Computed values

According to r2SCAN+rVV10, MoSbS4 [P1] has a density of 4.16 g/cm³, an energy above competing phases of 74 meV/atom and a cohesive energy of 4.07 eV/atom. According to r²SCAN, WIn2O6 [P42/mnm] has a formation energy of -2.0 eV per atom. At the r²SCAN level, WB6 [P-1] shows a formation energy of -0.1 eV per atom. According to r2SCAN+U, Fe2BiSbO8 [Imm2] has a density of 6.80 g/cm³. According to r2SCAN+U, CuLaO3 [Pnma] has a magnetic moment of 0.0 μB per atom. At the HSE06 level, SnCs4Ge8 [Cm] shows a calculated band gap of 2.1 eV. At the r2SCAN+rVV10 level, Sb2SiSe7 [P21] shows a density of 4.69 g/cm³, an energy above competing phases of 23 meV/atom and a cohesive energy of 3.21 eV/atom. According to r2SCAN+rVV10, Hg2Cu2SiSe5 [C2] has a calculated band gap of 0.1 eV. According to r²SCAN, Ru8VTi3Ge4 [Pm-3m] has a density of 9.82 g/cm³, an energy above competing phases of 0 meV/atom, a cohesive energy of 5.97 eV/atom and a states at Fermi level of 0.04 per eV per atom. At the r2SCAN+rVV10 level, BiGa2SrAs [C2/m] (remark: with spin-orbit coupling) shows an energy above competing phases of 77 meV/atom. At the r²SCAN level, Fe2CuAgSe4 [I-4] shows a shear modulus of 17 GPa and a Young's modulus of 46 GPa. At the r²SCAN level, MoHf3Mn2N3 [P4/mmm] shows a bulk modulus of 210 GPa. According to PBEsol+DMFT at 600 K, Ba5Ru2O11 [C2/c] has a share of one kind of magnetic ion in the states at the poorer edge of the gap by DMFT of 47 %. According to r²SCAN, Rh2Y3Sb3 [C2/m] has a density of 7.34 g/cm³, a cohesive energy of 5.01 eV/atom and a states at Fermi level of 0.482 per eV per atom. At the r²SCAN level, MnTiSi [Pnma] shows a volume of 14 Å³ per atom. At the r2SCAN+DMFT at 600 K with a fixed double counting level, Sr3Lu2Fe2Nb2As2N6S [I4mm] shows a magnetic ions' share of the states at the poorer edge of the gap by DMFT, taken as 0 if there is no gap or a wide band sets it of 0.00 %. At the r2SCAN+U level, manganese(II) oxide (MnO) [Pca21] shows a net moment per magnetic atom with spins free to turn of 0.00 μB. According to r²SCAN, ordered CaSn0.5Si0.5Te3 [P-1] has a volume of 35 Å³ per atom. According to r2SCAN+rVV10, Sn3InSb [C2/m] has a formation energy of 0.0 eV per atom. At the r²SCAN level, Fe2Ni2Ir [P63/mmc] shows a largest atomic moment of 3.05 μB, a magnetisation of 1.56 T, a size of the spin polarisation at Fermi level of 58 % and a lead of parallel spins over the best other order of 18 meV per magnetic atom. According to G0W0@HSE06, V3MoO6 [R3] has a least direct gap within one spin by G0W0 from HSE06 of 2.12 eV, a splitting of the conduction edge between the spins by G0W0 from HSE06 of 0.00 eV, a band gap by G0W0 from HSE06 of 2.07 eV and a splitting of the valence edge between the spins by G0W0 from HSE06 of 0.00 eV. At the r²SCAN level, the (111) surface of MnMoN [Pmn21] shows a surface energy of 1.9 J/m². According to r²SCAN, InCuCa2 [P63/m] has a density of 3.79 g/cm³, an energy above competing phases of 101 meV/atom, a cohesive energy of 2.89 eV/atom and a states at Fermi level of 0.43 per eV per atom. According to r2SCAN+rVV10, Sc2NiSe5 [P21/m] has a formation energy of -1.3 eV per atom. At the r²SCAN level, Cu3SiO5 [Cmmm] shows a formation energy of -1.4 eV per atom. According to r²SCAN, Mn3Ge [Pm-3n] has a volume of 14 Å³ per atom. According to r2SCAN+rVV10, CsNdTe4 [P4/nbm] has a bulk modulus of 29 GPa. At the r2SCAN+U+rVV10 level, O1-cobalt dioxide [P-3m1] shows a shear modulus of 43.7 GPa and a Young's modulus of 110 GPa. According to r²SCAN, AgHf2O3(BO3) [Pbca] has a magnetic moment of 0.0 μB per atom. At the r²SCAN level, iron carbide (Fe3C) [R-3c] shows a formation energy of 0.2 eV per atom. Experiment gives Fe3C (Pnma) a formation enthalpy of 25.1 kJ/mol, or 0.065 eV/atom (298 K). At the r²SCAN level, Zr5O3 [C2/m] shows a density of 7.04 g/cm³, an energy above competing phases of 100 meV/atom, a cohesive energy of 6.74 eV/atom and a states at Fermi level of 0.26 per eV per atom. According to r²SCAN, CoMn4SiB2 [C2/m] has a density of 6.76 g/cm³, an energy above competing phases of 101 meV/atom, a cohesive energy of 4.66 eV/atom and a states at Fermi level of 0.52 per eV per atom.